Pt8Al (1 0 0) surface [I4/mmm, no. 139], d_slab = 12.4 Å by r2SCAN => mean distance to the nearest neighbour 2.686 Å, distance between the film's outermost nuclei 10.89 Å, shortest distance between two atoms 2.642 Å
Ca2AgGaN [P21/m, no. 11] by OFR2 => density of states within about 0.2 eV of the Fermi level 0.322 states/eV per atom
Ta2WMo2 [Fmm2], neutral Ta-on-W antisite, 35-atom cell by r²SCAN+SOC => density of states within about 0.4 eV of the Fermi level 0.626 states/eV per atom
Mg3CdSn2O8 [C2/m, no. 12], neutral Sn vacancy defect (v_{Sn}), calculated in a cell of 28 atoms by r2SCAN => mean outward shift of the defect site's first shell of neighbours 0.247 Å, largest shift of a host atom 0.316 Å
HfTiCoIn (1 1 0) surface [P4mm, no. 99], d_slab = 4.2 Å by PET-OMat-S (machine-learned potential) => surface energy 1.2 J/m2
NbPt4Pd2, (110) thin film, approximately 11 Å thick, indexed in the unit cell of the ordered structure by PBEsol => lattice constant a 4.802 Å, lattice constant b 6.222 Å, mean distance to the nearest neighbour 2.660 Å, height between the outermost atoms 9.783 Å
KSrCaBiO5 [Imm2] by PBEsol => volume 16 Å³/atom
LaTlInBiSe4 [P2/m, no. 10] by rSCAN => mean electron effective mass 0.21 m_e
BaMoF6 [R-3] by r2SCAN => lattice constant a 6.468 Å, lattice constant c 15.57 Å, density 3.066 g/cm³, mean distance to the nearest neighbour 2.038 Å, shortest distance between two atoms 1.959 Å
Mg2MnCl6, substitutional S impurity at the Cl site (S_{Cl}) (next to 1 Mg and 2 Mn) in a sheet, on 1 of 18 sublattice sites by TASK => net spin moment of the cell 14 μB, largest spin moment on one atom 4.621 μB
Ru3NiAl4 [I4/mmm, no. 139] by MS-PBEl (remark: doubtful) => density of states within about 0.4 eV of the Fermi level 0.422 states/eV per atom
Co6HfZr2Si6 [Fmmm] by r2SCAN => lattice constant a 5.250 Å, lattice constant b 9.585 Å, lattice constant c 15.75 Å, density 7.401 g/cm³, mean distance to the nearest neighbour 2.352 Å, mean distance from Zr to its 16 nearest neighbours 2.954 Å
Cu2Ge (1 0 0) surface [P4/nmm, no. 129], d_slab = 9.2 Å by HSE06 => density of states within about 0.2 eV of the Fermi level 0.394 states/eV per atom
Hf4Zr4C4N [C2/m, no. 12] by r2SCAN => formation energy -1.0 eV/atom
V5W4 [I4/mmm] by MVS => density of states within about 0.4 eV of the Fermi level 0.983 states/eV per atom
IrRh2Pt (1 1 0) surface [P4/mmm, no. 123], d_slab = 3.8 Å by PBEsol => surface energy 2.8 J/m2
Cr2FeAl [F-43m] by SevenNet-0 (machine-learned potential) => lowest optical phonon at the zone centre (negative if imaginary) 124.2 cm⁻¹
double perovskite MgLa2GeO6, substitutional Sn impurity at the Mg site (Sn_{Mg}), on 1 of 4 sublattice sites by HSE06 => lattice constant a 5.632 Å, lattice constant c 13.38 Å, mean distance from the doped site to its 6 nearest neighbours 2.292 Å, change in volume per atom 5.000 %
Y8Ge3TeSe4 [R-3m, no. 166], substitutional Br impurity at the Se site (Br_{Se}) (site 1 of 2), on 1 of 8 sublattice sites by LDA (remark: doubtful: it includes the strain energy of another functional's geometry) => substitution energy 1.2 eV
Ti4Nb3 [P21/m, no. 11], neutral Ti vacancy defect (v_{Ti}) (site 2 of 4), calculated in a cell of 28 atoms by vdW-DF3-opt1 => density of states within about 0.4 eV of the Fermi level 1.430 states/eV per atom
Ga3AlBAs5 (1 0 0) surface [Imm2, no. 44], d_slab = 7.7 Å by PBEsol+D3(BJ) => ionization energy 4.8 eV
Ti3C2O (0 1 0) surface [C2/m, no. 12], d_slab = 13.6 Å by HSE06 (remark: doubtful: it includes the strain energy of another functional's geometry) => surface energy 2.6 J/m2
tetragonal perovskite PbTiO3, substitutional Lu impurity at the Ti site (Lu_{Ti}), on 1 of 8 sublattice sites by r2SCAN => substitution energy 1.6 eV
Cu6Zn6In [C2/m, no. 12], neutral Zn vacancy defect (v_{Zn}) (site 3 of 3), supercell size: 26 atoms, reference: pure elements by LDA (remark: doubtful: it includes the strain energy of another functional's geometry) => formation energy 1.7 eV